DFT results

| formula | system | theory | remark | ⁷¹Ga quadrupole coupling C_Q (eQV_zz/h) [MHz] |
|---|---|---|---|---|
| InGaZnO4 in the amorphous state | Ga atom (bonded to 4 O at 1.82 to 1.98 Å), defect-free, quenched sample 5 | HSE06 on r2SCAN geometries | such values missed their lab check; a learned potential made the glass | 28.0 |